Calculated properties

monoclinic ZrO2 (P21/c), Cl on O's site next to F on O's site, charge -1, spin 1/2, on the O site with 3 Zr at a mean 2.09 Å and the O site with 3 Zr at a mean 2.09 Å, about C1 symmetry, nucleus: Zr with 7 O at 2.06 to 2.29 Å, 3.26 Å from the atom with the most spin by PBEsol on HSE06 geometries (remark: hardly checked against measurements for such a metal; this charge is never the stable one; much of the isotropic part may be the PAW potential's error; the isotropic part is numerically unsure by about 3 MHz; the orbital term is left out, and may be large; the isotropic part lacks core polarization) => ⁹¹Zr isotropic hyperfine coupling constant 13.1 MHz